DFT results

1. Sm2CrMoO8 [I-4m2]: HISS largest on-site spin moment 4.920 μ_B
2. tetragonal Co4InSn2Sb [I4/mmm], lattice fixed to that of Ag4InSn2Sb: PBEsol+DMFT largest lasting magnetic moment of any d shell in the paramagnetic regime 1.244 μ_B, max. d-shell μ_inst 1.702 μ_B, ratio of the quasiparticle effective mass to the band mass 3.688
3. NbSe [P4/nmm]: vdW-DF3-opt2 (remark: doubtful) Fermi-surface average of v_F 3.646 10⁵ m/s
4. tetragonal MnReIr8 [P4/m], parallel spin configuration: r²SCAN magnetic moment 0.34 μB/atom
5. monoclinic BaCu2InSe3S [Cm], uniaxial ε_[010] = -4.5%, ε_⊥ = 0: r²SCAN average DOS within approximately ±0.2 eV of the Fermi level 0.387 states/eV per atom, strain energy 18.11 meV per atom, uniaxial tensile stress (negative in compression) -5.311 GPa
6. tetragonal MgZrZn [P4/nmm]: r²SCAN+D3(BJ)-ATM volume per atom 19.2 Å³/atom
7. monoclinic PtSnSe3 [C2/m]: rev-vdW-DF2 calculated direct gap E_g,dir 0.653 eV
8. monoclinic BiAs7S12 [Pm], +1.6% biaxial strain in (010), no Poisson relaxation: B3PW91 calculated band gap 2.05 eV
9. orthorhombic CsRbCu2SSe [Amm2]: HSE06 calculated band gap 2.66 eV
10. orthorhombic Sr2Rh2Co [Immm]: PET-OMat-S (machine-learned potential) ΔE_f -0.07 eV/atom
11. B7N3P3As [Imm2], +1.6% uniaxial strain along [001]: LDA calculated band gap 0.43 eV
12. tetragonal LaPd2Al2 [P4/nmm]: PBEsol volume per atom 19.2 Å³/atom